crystal & space group & method & result \\
\hline
Pt$_2$Ac$_5$O$_{12}$ & C2/m & HSE & calculated least direct gap 0.62 eV \\
InCs$_2$H$_5$ & P4/mmm & r2SCAN+rVV10 & shear modulus 12 GPa; Young's modulus 30 GPa \\